[PBE+D3(BJ)] Ga4Te2SeS (Cm), two-dimensional structure, 3-layer slab (remark: doubtful): valence band maximum below the vacuum level = 5.11 eV
[DFT-PBEsol] In4AlP4Sb(100) surface (I-4), 18.7 Å thick layer: valence band maximum below the vacuum level = 4.65 eV
[optB88-vdW] ordered W0.5Mo0.5O3 (Pm), two-dimensional structure, 1 monolayer (remark: doubtful): valence band maximum below the vacuum level = 8.79 eV
[DFT-PBEsol] Ag2InAlSe4(100) surface (I-4), 12.0 Å thick layer: valence band maximum below the vacuum level = 5.76 eV
[RPBE] rhombohedral indium oxide(10-11) surface, 6.9 Å thick layer: valence band maximum below the vacuum level = 7.70 eV; vs experimental value: In2O3 (Ia-3): ionisation energy 8.15 eV
[HSE06+D3(BJ)-ATM] ordered ZnS0.5Se0.5(11-20) surface (P3m1), 4.0 Å thick layer: valence band maximum below the vacuum level = 6.70 eV
[PBE+D3(BJ)] 4H-tin disulfide, two-dimensional structure, 3-layer slab: valence band maximum below the vacuum level = 6.65 eV; vs experimental value: SnS2 (P-3m1): ionisation energy 6.54 eV
[HSE06@PBE] alpha-zinc chloride(110) surface, 7.8 Å thick layer: valence band maximum below the vacuum level = 8.77 eV